DFT results

Task: estimate the PET-OMAD-S (machine-learned potential) result for SrAg2GaIn [Imm2] (remark: doubtful: it relaxed to a cell whose proportions differ from the given one's by over 8%).
Answer: B0 55 GPa

Q: What does DFT (LDA) give for Cs4IF3 [Pm-3m]?
A: The B0 is 19 GPa.